DFT results

Formula, Theory, Remark, Defect segregation energy with respect to bulk CuAl2 (negative = bound) [eV]
diffusion of the pair of substitutional Ta and a vacancy on Al sites along the (211) twin boundary in θ-CuAl2, PBEsol, not checked against measurements, -0.46